Calculated properties

PBEsol, at 300 K with vibrations gives Sc2BN [Cmcm] a PBEsol volume at 300 K including vibrational effects of 12.24 Å³/atom.